Calculated properties

W (110), bare, reaction MeSH → SMe* + H* (by S-H scission; MeSH = methanethiol), 1.13 nm² surface unit cell, gas-phase pressure of 10 Pa by transition-state theory on optB88-vdW//r2SCAN+rVV10 (remark: r2SCAN+rVV10 missed its lab check on sticking probabilities; an upper limit; no saddle was found) => log10 of the net rate per site in s⁻¹, ignoring competing reactions (150 °C) 4.6, log10 of the net rate per site in s⁻¹, ignoring competing reactions (250 °C) 4.5, log10 of the net rate per site in s⁻¹, ignoring competing reactions (350 °C) 4.5, log10 of the net rate per site in s⁻¹, ignoring competing reactions (450 °C) 4.5
outward oxygen transport at the (0001)-oriented ruthenium surface, surface coverage of 5.2 O atoms per nm², 3 per supercell, most weakly adsorbed atom going from its most favorable site no deeper than 2.15 Å to its most favorable surface site, the rest left on the surface by r2SCAN+rVV10 on rescaled rev-vdW-DF2 geometries (remark: not checked against measurements) => overall barrier (without zero-point energy) 0.81 eV
reaction Al(CH3CH(CH2)CH3)3Cl* + ScCp2* → Sc(CH3CH(CH2)CH3)Cp2* + Al(CH3CH(CH2)CH3)2Cl* on Al/Sc-terminated Al3Sc(111) by rev-vdW-DF2 (remark: this method missed its lab check) => activation barrier from the separately adsorbed reactants 1.49 eV
F solute at the fcc Cu Σ3 (111)[1-10] STGB (coherent twin), solute in place of Cu, solute density per area 3.01 nm⁻² by DFT (r2SCAN) (remark: the solute's site lies off the boundary plane) => shortest F-Cu distance 2.23 Å, Bader charge of the F solute -0.75 e, expansion normal to the boundary, relative to the clean one 0.03 Å
e + CFClBr → Br + CFCl+ + 2e (dissociative ionization, gas phase) by PBE0-D3(BJ)//ωB97X-D3(BJ) (remark: not checked against measurements) => thermochemical threshold energy at 0 K 12.04 eV
monoclinic HfO2 (P21/c), vacancy of O, charge 0, on the O site with 4 Hf at 2.14 to 2.25 Å, atom: O with 4 Hf at 2.11 to 2.29 Å, 2.5 Å from the defect by HSE06 ΔSCF on r2SCAN geometries (remark: such values missed their lab check) => core-level O 1s binding-energy shift (relative to the same site in the perfect crystal) 0.07 eV, core-level O 1s binding-energy shift (relative to the mean over O's sites in the perfect crystal) 0.32 eV
a free-standing (111) film of 5 cation layers cut from non-polar orthorhombic (Pbcn) ZrO2, indexed on a 5.0 × 5.6 × 5.2 Å cell, bare by r2SCAN+rVV10 (remark: not checked against measurements; the Pbcn crystal isn't quite a minimum; it may have no barrier to the lower form; only metastable) => mean cation Bader charge in cation layer 1 (counted from the surface, mean of both faces) 2.64 e, mean cation Bader charge in cation layer 2 (counted from the surface, mean of both faces) 2.69 e, mean cation Bader charge in cation layer 3 (counted from the surface, mean of both faces) 2.69 e
gaseous BCl(NH3), name: amminechloroboron by B2GP-PLYP-D3(BJ)//ωB97X-D3(BJ) (remark: not checked against measurements; the ion is at best metastable; a dipole-bound anion wouldn't show in this basis) => adiabatic electron affinity (the anion is in loosely held pieces) -0.03 eV